r2SCAN+rVV10 gives single-layer MoS2 contacted by W(100) (remark: the sheet didn't stay whole) an unrelaxed interfacial cleavage energy of 2.668 J m-2, a vertical separation d_z at the interface of 1.964 Å, a contact work function of 4.202 eV and an E_vac(with sheet) − E_vac(without sheet) of 0.645 eV.

r2SCAN with HSE06 band edges gives crystalline RhRu on amorphous Al2O3 with 4.5 O/nm² between them (remark: a learned potential made the glass; doubtful) a Φ_Bp of 2.907 eV.

r2SCAN+rVV10 gives a TiC(100)/SiO2(001) [P4_32_12] stack a shortest interatomic distance across the interface of 1.87 Å.

r2SCAN+rVV10 with HSE06 band edges gives NiO(100) on Ba2MgWO6(100) a valence band offset of NiO with respect to Ba2MgWO6 of 1.47 eV and a conduction band offset of NiO with respect to Ba2MgWO6 of 1.81 eV.

r²SCAN predicts that the a-Ho2O3/Ge interface (remark: a learned potential made the glass; this method failed its lab check) has an insulator density of 8.359 g/cm^3 and an electronic dielectric constant of the gate insulator of 3.783.

r2SCAN+rVV10 gives a SnO2(100)/AlAs(110) stack a work of separation per unit area of 1.51 J m-2, a shortest interatomic distance across the interface of 1.76 Å and an interface dipole barrier of 0.45 eV.

r2SCAN+rVV10 with HSE06 band edges predicts that the ZrB2(10-11)/ScPtSb(110) contact (remark: this method failed a lab check: a barrier's change between two metals on one substrate) has a Φ_Bn of 0.91 eV and a Φ_Bp of -0.13 eV.

HSE gives NiAl(001)/GaAs(001) heterojunction with Pt replacing Ni at the interface (1.56 × 10¹⁴ atoms per square centimeter) (remark: a coarse k-mesh; an idealized interface; the same calculation in r2SCAN failed its lab check on Si and Ge) a change in the conduction-band Schottky barrier with dopant segregation (doped − undoped) of -0.04 eV.

r2SCAN+rVV10 with HSE06 band edges predicts that Sc4C3(110) on InGaAs2(100) [zincblende (110)] has a valence band offset of Sc4C3 with respect to InGaAs2 of 0.83 eV and a conduction band offset of Sc4C3 with respect to InGaAs2 of 1.24 eV.

r²SCAN predicts that crystalline TaAlN2 on amorphous ZrO2 (remark: a learned potential made the glass; this method failed its lab check) has an effective work function of 3.720 eV.

r2SCAN+rVV10 with HSE06 band edges gives P63/mmc La(0001) on Pnnm InS(010) (remark: this method failed a lab check: a barrier's change between two metals on one substrate) a Φ_Bn of 0.57 eV and a Φ_Bp of 1.31 eV.

r²SCAN predicts that CuGaSe2 (I-42d) (remark: a coarse k-mesh leaves it low) has an ε_∞ of 8.8. In the lab, it shows an electronic permittivity of 7.3 (chalcopyrite, from refractive index squared).

r2SCAN+rVV10 gives Pm-3m TmTl(110) on F-43m CdS(110) a shortest interatomic distance across the interface of 2.55 Å and an interface dipole barrier of -0.43 eV.

r2SCAN+rVV10 gives P6/mmm Li3N(10-10) on P42/nmc ZrO2(100) a work of separation per unit area of 1.75 J m-2, a shortest interatomic distance across the interface of 1.74 Å and an interface dipole barrier of -1.56 eV.

r2SCAN+rVV10 with HSE06 band edges predicts that 1L-PdS2/1L-PtTe2 (remark: this method failed a lab check: barrier for holes) has a valence band offset of PtTe2 with respect to PdS2 of 1.627 eV.

r2SCAN+rVV10 with HSE06 band edges gives MgSiAs2(001) on NaScO2(10-11) a valence band offset of MgSiAs2 with respect to NaScO2 of 2.25 eV and a conduction band offset of MgSiAs2 with respect to NaScO2 of -1.78 eV.